Simulation summary

Crystal & Symmetry & Case & Theory & Energy of formation [eV] \\
\hline
XA-type Fe$_{2}$CoSi & - & neutral Co vacancy defect, relative to the pure elements, supercell of 32 atoms & SevenNet-0 (machine-learned potential) & 1.28 \\
Cu$_{3}$VSe$_{2}$Te$_{2}$ & Cmm2, #35 & neutral Cu vacancy defect (site 1 of 2), relative to the pure elements, supercell of 32 atoms & r²SCAN & 0.93 \\